Calculated properties

Calculations on orthorhombic Se [No. 55] with DFT (LDA) (remark: doubtful: it includes the strain energy of another functional's geometry) yield a relative total energy (P3121 phase taken as zero) of 79.30 meV per atom. With DFT-PBEsol, we obtain for hexagonal SiO₂ [No. 180] a relative total energy (P3121 phase taken as zero) of 9.99 meV per atom.